Computed values

cubic Fe4N(100)/orthorhombic antiperovskite Ba3GeO(010) stack
functional: r²SCAN+rVV10
minimum distance across the interface d_min: 1.91 angstrom
interfacial dipole energy: 1.93 eV

Fm-3m Al(110) on Pnma GeSe(100), fit 2
functional: r²SCAN+rVV10
minimum distance across the interface d_min: 2.55 angstrom
interfacial dipole energy: -0.377 eV

cubic GaSb(111)A/orthorhombic SrCaSn(001) stack
functional: r²SCAN+rVV10
minimum distance across the interface d_min: 2.68 angstrom

Pm-3m BaMoO3(100) on Pm-3m KMgF3(100), fit 2
functional: r²SCAN+rVV10
minimum distance across the interface d_min: 2.28 angstrom
interfacial dipole energy: 0.256 eV

rutile RuO2(110)/tetragonal MgF2(110) stack
functional: r²SCAN+rVV10
minimum distance across the interface d_min: 2.02 angstrom
interfacial dipole energy: -1.00 eV

fcc Pt(111)/rhombohedral Ba3W2O9(01-12) stack
functional: r²SCAN+rVV10
minimum distance across the interface d_min: 2.08 angstrom
interfacial dipole energy: 1.41 eV

P-6m2 MoP(10-10) on P21 HfZrO4(001) [ferroelectric hafnia (100)]
functional: r²SCAN+rVV10
minimum distance across the interface d_min: 1.65 angstrom
interfacial dipole energy: 0.959 eV

tetragonal WSi2(110)/hexagonal MoTe2(0001) stack, fit 2
functional: r²SCAN+rVV10
minimum distance across the interface d_min: 2.80 angstrom
interfacial dipole energy: 0.121 eV

fcc Au(111)/A-type Nd2O3(0001) stack
functional: r²SCAN+rVV10
minimum distance across the interface d_min: 2.52 angstrom
interfacial dipole energy: 0.953 eV

fcc Al(110)/half-Heusler NdPdBi(110) stack
functional: r²SCAN+rVV10
minimum distance across the interface d_min: 2.53 angstrom
interfacial dipole energy: 0.493 eV

bcc Ta(110)/orthorhombic BaMgF4(010) stack
functional: r²SCAN+rVV10
minimum distance across the interface d_min: 2.16 angstrom
interfacial dipole energy: 2.12 eV

Fd-3m C(111) on P-3m1 Sm2O2S(0001)
functional: r²SCAN+rVV10
minimum distance across the interface d_min: 1.46 angstrom

TaN(10-10) (P-6m2)/cubic ScNiBi(100) stack
functional: r²SCAN+rVV10
minimum distance across the interface d_min: 1.99 angstrom
interfacial dipole energy: 1.56 eV

zinc-blende AlSb(100)/cubic Si(100) stack, fit 2
functional: r²SCAN+rVV10
minimum distance across the interface d_min: 2.40 angstrom
interfacial dipole energy: -0.258 eV

cubic Si(111)/cubic RbAu(110) stack
functional: r²SCAN+rVV10
minimum distance across the interface d_min: 2.40 angstrom

I4/mmm NbGa3(112) on P-3m1 CaMg2As2(0001)
functional: r²SCAN+rVV10
minimum distance across the interface d_min: 2.64 angstrom
interfacial dipole energy: 1.24 eV

Fm-3m NdSe(100) on P42/mnm NiF2(100)
functional: r²SCAN+rVV10
minimum distance across the interface d_min: 2.28 angstrom
interfacial dipole energy: -3.22 eV

cubic PbSe(100)/cubic Si(100) stack
functional: r²SCAN+rVV10
minimum distance across the interface d_min: 2.29 angstrom
interfacial dipole energy: -0.584 eV

cubic TiN(100)/cubic CsCl(100) stack, fit 2
functional: r²SCAN+rVV10
minimum distance across the interface d_min: 2.65 angstrom
interfacial dipole energy: -0.176 eV

P63/mmc C(0001) on P-3m1 La2O3(0001)
functional: r²SCAN+rVV10
minimum distance across the interface d_min: 3.15 angstrom
interfacial dipole energy: -0.359 eV

fcc Cu(110)/tetragonal CuAlS2(110) stack
functional: r²SCAN+rVV10
minimum distance across the interface d_min: 2.26 angstrom
interfacial dipole energy: -0.609 eV

orthorhombic CrB(010)/cubic BP(100) stack
functional: r²SCAN+rVV10
minimum distance across the interface d_min: 1.67 angstrom

orthorhombic Y4C5(110)/cubic Lu2Ti2O7(100) stack
functional: r²SCAN+rVV10
minimum distance across the interface d_min: 2.16 angstrom
interfacial dipole energy: -1.63 eV

hexagonal VB2(10-12)/cubic HfO2(110) stack
functional: r²SCAN+rVV10
minimum distance across the interface d_min: 1.91 angstrom
interfacial dipole energy: 1.07 eV